DFT results

1. Ge: DFT (PBE) lattice parameter along the a axis 5.767 Å [experimental value: a = 5.658 Å (diamond, table headed low temperature)]